{"formula": "tetragonal Al3AuPd2", "sg": "No. 123", "xc": "HSE06 hybrid DFT", "calculated electronic band gap [eV]": 0.00}
{"formula": "monoclinic silica", "sg": "No. 5", "xc": "r2SCAN meta-GGA", "softest optical mode frequency at q = 0 (negative if unstable) [1/cm]": 35.29}